PBEsol predicts that the (010) surface of YScN2 in C2/m (5.0 Å film) has a VBM depth below vacuum of 3.14 eV.